RPBE on rescaled r²SCAN geometries run on one additional Cl atom incorporated in an amorphous WN matrix, in one cell, at the most stable site, with nearby atoms W 2.40, W 2.40, N 2.52, N 2.68, W 3.05 Å away, without zero-point energy (remark: not checked against measurements; the glass itself settled at a site, which makes this unsure; a most stable site has a host atom moved to another place, and a lower one may have been missed; a learned potential made the glass) finished: energy change per atom on dissolving from Cl₂ gas into the most stable site = 0.62 eV
TASK on r²SCAN+rVV10 geometries run on a shorted capacitor of tetragonal (P4mm) KNbO3 (001) between Rh(001) electrodes, 17 cation planes thick, ending in KO, fcc Rh strained to fit the film, abrupt single-domain model (remark: not checked against measurements; a band edge is near the Fermi level in r2SCAN+rVV10, so carriers may spill into the film) finished: electric field in the film perpendicular to the interfaces (positive in the polarisation direction) = -2.2 MV/cm
HSE06 on r²SCAN geometries run on reduced-density amorphous InGaZnO₄ (ρ = 5.24 g cm⁻³), O atom (bonded to 1 Ga and 3 Zn; to 1 Ga and 2 Zn without the defect; 2.58 Å from the defect) at an O vacancy holding two H (charge 0; as two H on metals; the missing O was bonded to 2 In and 2 Zn; nearest metals In at 1.9 Å, In at 2.2 Å, Zn at 2.3 Å, Zn at 2.3 Å and Ga at 3.4 Å) (remark: such values missed their lab check; a learned potential made the glass) finished: C_Q (e²qQ/h) of ¹⁷O = 3.85 MHz
r²SCAN-D4//ωB97X-D3(BJ) run on H⁻ formation from gaseous SnHBr by electron-induced ion-pair dissociation, leaving SnBr⁺ (remark: not checked against measurements) finished: thermodynamic energy threshold E_thr at 0 K = 8.92 eV
r²SCAN-D4//ωB97X-D3(BJ) run on gas-phase ion-pair formation e⁻ + RuMeCl3 → RuCl3⁻ + CH3⁺ + e⁻ (remark: not checked against measurements; a ground state's spin is unsure) finished: thermodynamic energy threshold E_thr at 0 K = 8.70 eV
r²SCAN-D4/SMD//B3LYP-D4 run on cleavage of the Ta–O bond by HBr in water for the TaO(OH)₂-OTaO(OH)₂ cluster model of Ta₂O₅, 3 additional explicit water molecules, 1 M preassociated etchant, incoming ligand binds to the metal first (remark: this method missed its lab check; the change with temperature is unreliable; the metal has fewer neighbors than in many solids, so may react far more easily than its film; the metal may hold too few waters; ωB97M-V's barriers on metals are below measured ones; forms with a further bridge, which can be much lower, were left out) finished: log10 of the per-bond transition state theory rate in s⁻¹ at 80 °C with 1 M preformed etchant complex = 3.7
RPBE//rev-vdW-DF2 run on the reaction CH3CH2CH2CH* → CH3CH2CH2C* + H* on Al-terminated RuAl(100) (remark: not checked against measurements) finished: reaction energy with each species adsorbed separately = 0.88 eV
DD-RSH-CAM run on α-Al2O3 [R-3c], P on O's site (remark: this method missed its lab check) finished: lowest stable charge state = -1 e
r²SCAN-D4//PBE0-D3(BJ) run on the gas-phase reaction ZnI2 → ZnI + I finished: reaction enthalpy at 298 K = 303.1 kJ/mol
r²SCAN with HSE06 band edges run on cuprite (Cu₂O), Y-on-Cu substitution (Y_Cu), under the most favourable growth conditions for the dopant, Δμ_Y = -7.33 eV and Δμ_Cu = 0 eV relative to the elemental phases (remark: not converged with the cell's size; not checked against measurements) finished: ΔEf(q = +2) with the Fermi energy at the VBM = 1.97 eV, energy of defect formation with the Fermi level at the gap centre = 4.00 eV
RPBE-D3//r²SCAN+rVV10 run on atomic H adsorbed on dried amorphous SiO2, with strained, exposed Si and 1.4 free OH per nm², surface concentration 0.69E14 cm-2 (remark: the same calculation in r2SCAN+rVV10 missed its lab check; one small patch, and a learned potential made the glass; the surface is metastable, as it has a lower form; a bond of the surface opens) finished: energy of adsorption, negative when adsorption is favorable = -1.62 eV, Ead referenced to 0.5 H₂ = 0.67 eV
PBEsol on HSE06 geometries run on a-Al₂O₃ on a-InGaZnO₄, O vacancy (charge 0; 5.1 Å into the amorphous Al2O3 from the interface; nearest its centre are Al at 1.5 Å, Al at 2.0 Å and Al at 2.1 Å) in a stack (remark: atoms' shifts narrowly missed their lab check; one small model of the interface) finished: initial-state O 1s binding energy shift due to the defect, for a single atom 3.1 Å from the defect centre = 0.00 eV, initial-state O 1s binding energy shift due to the defect, for a single atom 3.3 Å from the defect centre = 0.12 eV, initial-state Al 2p binding energy shift due to the defect, for a single atom 3.4 Å from the defect centre = 0.14 eV, initial-state Al 2p binding energy shift due to the defect, for a single atom 3.7 Å from the defect centre = 0.05 eV, initial-state Al 2p binding energy shift due to the defect, for a single atom 3.8 Å from the defect centre = 0.01 eV
HISS run on beta-Si₃N₄ [No. 176], O–H defect pair (Oᵢ–Hᵢ), net magnetization 1 μB (q = -2), 0 μB (q = -3), metastable geometry for q = -3 (remark: one charge is never the lowest (negative U); the pair isn't bound at some charges; this method missed its lab check) finished: (−2/−3) triple acceptor level above the valence band = 6.37 eV, (−2/−3) triple acceptor level below the conduction band = 0.25 eV
r²SCAN+rVV10 run on glassy Si₄O₅N₂, reaction Si-O + HF → Si-F + H-O of one molecule with one Si-O bond, with the unreacted molecule near a typical 1.59 Å bond between the Si to be attacked (4 O neighbors) and the leaving O (2 Si neighbors, bond angle 128°) (remark: a learned potential made the glass) finished: Bader effective charge of the Si being attacked = 3.27 e, Bader charge of the leaving oxygen = -1.64 e, net Bader charge on the reacting molecule's F = -0.79 e, Bader charge q(H) of the transferred atom = 0.74 e
DFT (r2SCAN) run on interstitial O in amorphous In-Zn-O with an In/Zn atomic ratio of 5/1, charge q = -1, O bound to two Zn atoms at 1.94 and 1.96 Å and one In atom at 2.07 Å (remark: a learned potential made the glass) finished: q_Bader of that O = -0.96 e
HSE06 (partly with r²SCAN force constants) + T-matrix and Boltzmann transport run on C [Fd-3m], Y on C's site, charge -1, no free-carrier scattering, 1e20 defects/cm³ (remark: the same calculation in r2SCAN missed its lab check on dopants that give free carriers; from a small supercell, whose images affect the defect strongly) finished: mean phonon-defect scattering rate τ⁻¹ at 4 THz from the force-constant perturbation VK alone = 7.7 ns⁻¹, mean phonon-defect scattering rate τ⁻¹ at 6 THz from the force-constant perturbation VK alone = 170 ns⁻¹, mean phonon-defect scattering rate τ⁻¹ at 8 THz from the force-constant perturbation VK alone = 690 ns⁻¹, mean phonon-defect scattering rate τ⁻¹ at 12 THz from the force-constant perturbation VK alone = 100 ns⁻¹, mean phonon-defect scattering rate τ⁻¹ at 16 THz from the force-constant perturbation VK alone = 170 ns⁻¹, mean phonon-defect scattering rate τ⁻¹ at 24 THz from the force-constant perturbation VK alone = 130 ns⁻¹
r²SCAN+rVV10 run on wurtzite GaN alloyed with Sc at 8.33% of the cation sites, Ga₄₄Sc₄N₄₈ SQS (one configuration), (0001) film strained biaxially by 0%, homogeneous +P to -P or reverse switching through the layered hexagonal structure (remark: not checked against measurements) finished: switching barrier Eb = 514.4 meV per formula unit, end-point energy difference of the switching path (final minus initial) at fixed dopant arrangement = 0.0 meV per formula unit
transition-state theory on rev-vdW-DF2//r²SCAN+rVV10 run on bare Mo(110), reaction MoCl5 → MoCl4* + Cl* at a full inhibitor layer of C6H6 (bound by C6H6 → C6H5* + ½ H2; 2.6 per nm²), 1.54 nm² cell, gas at 10 Pa (remark: not checked against measurements; an upper limit; the inhibitors move aside, over an unknown barrier; with estimated vibrations) finished: base-10 logarithm of the reactive sticking coefficient, 400 °C = 0.0
rev-vdW-DF2 run on parallel-aligned van der Waals bilayer of CdBr₂ atop InSe undergoing the AbbA BcA to AbbA CaB sliding transition, stacking listed bottom to top, anions in uppercase, layers strained to a common in-plane lattice constant (remark: not checked against measurements) finished: unit-cell parameter = 4.014 angstrom, change in the electrostatic potential jump, upper minus lower vacuum = 15.9 mV, switchable P_2D (half the absolute change in vertical dipole per area) = 0.071 pC/m
r²SCAN+rVV10 run on WF6 adsorbed on bare Rh(111), coverage 1.01 per nm², intact finished: minimum W-Rh distance between adsorbate W and surface Rh = 2.35 angstrom, minimum F-Rh distance between adsorbate F and surface Rh = 2.07 angstrom, largest W-F bond length change upon adsorption = 0.236 angstrom
PBE0-D3(BJ)//ωB97X-D3(BJ) run on I⁻ formation from gaseous CI₂ by electron-induced ion-pair dissociation, leaving CI⁺ (remark: not checked against measurements) finished: thermodynamic energy threshold E_thr at 0 K = 7.91 eV
r²SCAN on HSE06 geometries run on zinc-blende SiGe [No. 216], vacancy–vacancy defect pair (v_Si–v_Ge), an ordered alloy, charge -2, spin 1, about Cs symmetry, nucleus: Si with 3 Ge at 2.47 to 2.62 Å and 2 Si at 2.77 to 2.79 Å, 4.33 Å from the atom with the most spin finished: N↑ − N↓ in the atom's Voronoi cell = 0.028 electrons
ωB97M-V without VV10//ωB97X-D3(BJ) run on gaseous WCp(NO), name: (cyclopentadienyl)(nitrosyl)tungsten (remark: a ground state's spin is unsure; spin-contaminated) finished: dipole moment = 5.08 D
HSE06-D3(BJ)//r²SCAN+rVV10 run on otherwise clean Si(001)-(2×1) surface, reaction SiH2CH3* → SiH2* + CH3* (decomposition of an adsorbed fragment; the group's CH3 moves to a surface Si atom that is bonded to its site, and its Si atom bonds to a surface Si atom that is bonded to its site) at neighbouring atoms of two dimers in one row (Si-SiH2CH3 and Si-H), periodic surface cell, 2.36 nm² (remark: r2SCAN+rVV10 missed its lab check on barriers; a bare dimer is flat rather than buckled in some state) finished: forward activation energy = 1.13 eV, reverse reaction barrier = 1.33 eV